Simulation summary

| compound | symmetry | system | theory | result |
|---|---|---|---|---|
| Y2PdGa7 | P-4m2 | - | r2SCAN | unit-cell parameter a 4.175 Å; unit cell dimension c 10.66 Å |
| Nb5Cu4Si4 | I4/m | gold-on-copper substitution, doped with 25% gold | r2SCAN | unit-cell parameter a 10.30 Å; unit cell dimension c 3.630 Å; average distance from the dopant site to its 12 nearest neighbors 2.743 Å; volumetric strain based on volume per atom 3.575 % |